Computed values

r2SCAN run on AlN (aluminum nitride) [P6_3mc], ordered substitutional alloy with Sc occupying 1/4 of the Al sites, wurtzite structure, neutral Al3ScN4 cell of symmetry P3m1, Sc fills whole (0001) planes, in shear on (10-10) along [-12-10], other stresses relaxed finished: distance between the Al-N neighbours that the load stretches most (at 0% shear strain) = 1.928 Å, distance between the Al-N neighbours that the load stretches most (at 1.4% shear strain) = 1.933 Å, distance between the Al-N neighbours that the load stretches most (at 3.5% shear strain) = 1.939 Å, distance between the Al-N neighbours that the load stretches most (at 7% shear strain) = 1.950 Å, distance between the Al-N neighbours that the load stretches most (at 10.5% shear strain) = 1.961 Å, distance between the Al-N neighbours that the load stretches most (at 14% shear strain) = 1.971 Å